PBEsol run on rhombohedral In2Ga3AlN6 in No. 146, C incorporated on the N sublattice (site 4 of 4), 1 in 12 (remark: doubtful: the moment doesn't fit the electron count, so bands are partly filled on this k-mesh) finished: calculated largest eigenvalue gap in the neighborhood of the Fermi level = 0.969 eV, calculated electronic gap between occupied and empty levels = 0.000 eV
HSE06 run on tetragonal Nb6MoRu in No. 139, Ir incorporated on the Ru sublattice, 1 in 4 finished: electronic DOS in a window of about ±0.4 eV centered on the Fermi energy = 0.552 states/eV per atom
PBEsol run on tetragonal Rb2NbO3F in No. 107, (100) surface plane, 8.0 Å film finished: E_vac − E_CBM = 1.24 eV
PBEsol run on tetragonal MoCuAl4 in No. 123, (101) surface plane, 10.1 Å film finished: electronic DOS in a window of about ±0.2 eV centered on the Fermi energy = 0.655 states/eV per atom
PBEsol run on Au5Zn2Ga2, (001) film, about 10 Å thick (on the ordered crystal's own axes), with Ag for the outermost Au finished: electronic DOS in a window of about ±0.2 eV centered on the Fermi energy = 0.253 states/eV per atom
r2SCAN run on RuCu3Al6 in P3m1, neutral Cu vacancy (site 3 of 3), 30-atom cell finished: average outward relaxation of the first-neighbor shell around the defect = -0.034 angstrom, greatest distance moved by any host atom = 0.100 angstrom
r2SCAN run on beta-HgS in F-43m finished: lattice parameter along the a axis = 5.929 angstrom; vs measured: a = 5.851 Å (β, single crystal)
r2SCAN run on orthorhombic Mg2Zn3S4Se in No. 44, neutral Zn on the S site (site 4 of 4), 30-atom cell finished: average outward relaxation of the first-neighbor shell around the defect = 0.043 angstrom, greatest distance moved by any host atom = 0.527 angstrom
SOGGA run on tetragonal NbNi4P2 in No. 136, (001) surface plane, 5.3 Å film finished: vacuum work function = 4.74 eV
HSE06 run on monoclinic Pb2Sn4S3Se3 in No. 10, Ga incorporated on the Sn sublattice (site 1 of 2), 1 in 8 (remark: doubtful: it includes the strain energy of another functional's geometry) finished: ΔE_sub = 0.18 eV
r2SCAN run on tetragonal Pt3AuZn4 in No. 123, (110) surface plane, 6.0 Å film (remark: doubtful) finished: electronic DOS in a window of about ±0.2 eV centered on the Fermi energy = 0.358 states/eV per atom
PET-OMat-S (machine-learned potential) run on monoclinic Ta2ReS5Se in No. 8, two-dimensional crystal, 1 layer (remark: doubtful: it includes the strain energy of another functional's geometry) finished: ΔE_f = -0.91 eV per atom
r²SCAN+D3(BJ) run on trigonal BaGeOsO6 in No. 149 finished: calculated largest eigenvalue gap in the neighborhood of the Fermi level = 1.207 eV, calculated electronic gap between occupied and empty levels = 0.223 eV
HSE06 run on tetragonal palladium(II) oxide chloride in No. 141, neutral vacancy on the Pd sublattice, 30-atom cell, from the pure elements (remark: doubtful: it includes the strain energy of another functional's geometry) finished: E_f = 3.12 eV
PBEsol+SOC run on tetragonal CoPt4 in No. 87 finished: electronic DOS in a window of about ±0.2 eV centered on the Fermi energy = 1.299 states/eV per atom, maximum spin magnetic moment on a single atom = 1.914 μB, maximum on-site orbital magnetic moment (absolute value) = 0.036 μB
SevenNet-l3i5 (machine-learned potential) run on rhombohedral Ca7ZnRu2O12 in No. 155 finished: ΔE_f = -2.26 eV per atom
PET-OMAD-S (machine-learned potential) run on orthorhombic PbCd3SSe3 in No. 25 finished: ΔE_f = -0.48 eV per atom
r2SCAN run on tetragonal Zr4NbC5 in No. 139 finished: lattice parameter along the a axis = 3.299 angstrom, cell parameter along the c axis = 23.28 angstrom
PBEsol+DMFT run on trigonal Fe2Co3Pd3 in No. 156 finished: maximum dynamically screened moment of a d shell in the paramagnetic state = 2.500 μB, maximum equal-time d-shell moment = 2.765 μB
r2SCAN run on tetragonal Ti2Nb5Mo in No. 139, Ta incorporated on the Nb sublattice (14-fold site), 1 in 20 finished: lattice parameter along the a axis = 4.615 angstrom, cell parameter along the c axis = 13.09 angstrom, average distance from the dopant site to its 14 nearest neighbors = 3.016 angstrom, atomic volume change ΔΩ/Ω_0 = 0.019 %
LDA run on tetragonal Cs2AgCuBr6 in No. 139 (remark: doubtful: it includes the strain energy of another functional's geometry) finished: ΔE_f = -1.20 eV per atom
r2SCAN run on Pd7GaAs2 in I4/mmm, (100) surface, 3.9 Å film finished: average nearest-neighbour interatomic distance = 2.487 angstrom, slab thickness d between the centres of the outermost atoms = 2.994 angstrom, minimum atomic pair distance r_min = 2.424 angstrom
AM05 run on monoclinic CsAgTeS3 in No. 14, Sb incorporated on the S sublattice (site 3 of 3), 1 in 12 (remark: doubtful: it includes the strain energy of another functional's geometry) finished: ΔE_sub = 1.68 eV
r²SCAN+SOC run on trigonal NiBiTe in No. 156, In incorporated on the Bi sublattice, 1 in 9 finished: electronic DOS in a window of about ±0.4 eV centered on the Fermi energy = 0.450 states/eV per atom